Simulation summary

## Ag6InSb (P4/mmm), neutral In interstitial, 32-atom cell
DFT-r2SCAN results
density of states within about 0.4 eV of the Fermi level: 0.265 states/eV per atom

## Cr2Te2BrI, Pb substituting for Cr (next to 2 Br and 4 Te) in a sheet, 1 in 12
optPBE-vdW results
density of states within about 0.4 eV of the Fermi level: 0.311 states/eV per atom
spin polarisation near the Fermi level: 64.06 %
net spin moment of the cell: 32.38 μB
largest spin moment on one atom: 2.985 μB

## CdGeTeO₆ (P312), F_O defect, 1/18 substitution
DFT-r2SCAN results
substitution energy: 0.20 eV

## La₂PdZnAs₂O₂ (P-4m2), Sn_As defect, 1/8 substitution
rVV10+U results
density of states within about 0.4 eV of the Fermi level: 0.340 states/eV per atom

## K₂CrOF₅ (Cmcm), S_F defect (site 2 of 3), S doping level: 5%
DFT (LDA) results
remark: doubtful
computed widest gap near the Fermi level: 0.393 eV

## Bi₄Sb₂S₂Te₇ (P1), Cd_Bi defect (site 3 of 4), 1/8 substitution
MS0 results
remark: doubtful: it includes the strain energy of another functional's geometry
substitution energy: 0.02 eV

## Cs2MgSnTe4 (I-42m)
PET-MAD-S 1.6+D3(BJ) (machine-learned potential) results
elastic constant C44: 9.46 GPa
Poisson's ratio (Hill average): 0.258
longitudinal speed of sound in a polycrystal: 2.561 km/s
transverse speed of sound in a polycrystal: 1.462 km/s
elastic Debye temperature: 143.1 K

## Co₄Pt₅Zn (P4/mmm), Fe_Pt defect (site 1 of 3), Fe doping level: 10%
DFT-r2SCAN results
density of states within about 0.4 eV of the Fermi level: 0.671 states/eV per atom
spin polarisation near the Fermi level: -58.36 %
largest spin moment on one atom: 3.069 μB

## Sn2Si5C (I-4)
GFN1-xTB (tight binding) results
bulk modulus: 100 GPa

## ordered Mg₀.₅Zn₀.₅Se(1 0 0) (Pmn2₁), 10.2 Å thick layer
r²SCAN+D3(BJ) results
electron affinity: 3.40 eV

## molybdenum ditelluride (MoTe₂) (P6₃mc), 2D sheet, N = 3 layers
DFT-HSE06 results
computed band gap: 1.41 eV
experimental value: MoTe2 (phase not stated): optical gap 1.1 eV (monolayer, direct gap)

## VSe2 (P-6m2)
rVV10 results
density of states within about 0.4 eV of the Fermi level: 0.444 states/eV per atom
spin polarisation near the Fermi level: -36.93 %
largest spin moment on one atom: 0.939 μB

## La₂Pt₆Zn, thin (0001)-oriented layer, slab thickness of about 12 Å, surface indexed in the ordered cell
DFT-HSE06 results
computed band gap: 0.00 eV

## Ag₁₀In₃SnSb₂ (Pm)
SOGGA results
density of states within about 0.4 eV of the Fermi level: 0.331 states/eV per atom

## Pb3SnSe4 (I4/mmm), (100) surface, 9.1 Å film
DFT-PBEsol results
electron affinity: 3.83 eV

## ordered BeSn₀.₅Ge₀.₅P₂(1 0 0) (I-4), 7.9 Å thick layer
DFT-r2SCAN results
remark: doubtful: the cells may differ in a second way, such as a distortion that only some of them made, so their differences needn't come from the stated change
computed band gap: 0.00 eV

## Ca₂LaYGa₄Ge₄ (C2/m)
DFT-HSE06 results
computed band gap: 0.00 eV

## NaBa₃Ta₂O₉ (P-3m1), V_Ba× defect (site 2 of 2), 45-atom simulation cell
HISS results
density of states within about 0.4 eV of the Fermi level: 0.516 states/eV per atom

## PtPdTe₃S (P3m1)
rVV10 results
bulk modulus: 57 GPa

## Cd₃STe₂(11-20) (P3m1), 4.4 Å thick layer
HISS results
computed smallest direct gap: 3.168 eV

## ZnAs2F12 (P-1), O substituting for F (site 6 of 6), 1 in 36
r²SCAN+D3(BJ) results
remark: doubtful: it includes the strain energy of another functional's geometry
substitution energy: 3.34 eV

## YGaAl2N4 (Pm), neutral N vacancy (next to 3 Al), 32-atom cell
DFT-HSE06 results
remark: doubtful: the result may have an error that comes from the set-up or the analysis
mean outward shift of the defect site's first shell of neighbours: 0.152 Å

## ScCu₂Al₃ (P6/mmm), Sc_Cu× defect, 36-atom simulation cell, with respect to the elemental phases
DFT-HSE06 results
remark: doubtful: it includes the strain energy of another functional's geometry
formation energy: 2.21 eV

## Ag₃PtF₇ (Cm), V_F× defect (site 2 of 5), 33-atom simulation cell, with respect to the elemental phases
vdW-DF-C09 results
remark: doubtful: it includes the strain energy of another functional's geometry
formation energy: 3.40 eV